Simulation summary

Task: estimate the r²SCAN+rVV10 result for the band of the Al-O stretch of OH bonded to Al and Hf (one mode per cell) at the reacting site after the step O-H* + Hf(NMe2)4 → O-Hf(NMe2)3* + HNMe2 on saturated AlN(10-10) with one Al–OH bond per topmost Al and one N–H bond per topmost N (0.9 nm² cell) (remark: noisy force constants; the product may have lower forms).
Answer: Cartesian interatomic force constant along the bond 16.5 eV/Å²

Q: What does r²SCAN+rVV10 give for the band of the O-H stretch of OH bonded to Si and Y (one mode per cell) at the reacting site before the step Y-O-H* + HfCl4 → Y-O-HfCl3* + HCl (earlier: YCp3 binds at O-H and loses Cp as CpH, then H2O replaces the grafted group's Cp with OH, releasing CpH (twice)) on α-cristobalite SiO2(101) with 4.9 single silanols per nm² (1.6 nm² cell) (remark: one OH had gained or lost an atom beforehand, which the equation doesn't show; noisy force constants)?
A: The Cartesian interatomic force constant along the bond is 50.0 eV/Å².

Q: What does r²SCAN+rVV10 give for the band of the O-H stretch of OH bonded to Ga (one mode per cell) at the reacting site after the step O-AlCl2* + H2O → O-AlCl(OH)* + HCl (earlier: AlCl3 monomer binds at O-H and loses Cl as HCl) on amorphous InGaZnO4 with 6.9 OH per nm² (1.2 nm² cell) (remark: one small patch, and a learned potential made the glass; noisy force constants; the product may have lower forms)?
A: The Cartesian interatomic force constant along the bond is 49.7 eV/Å².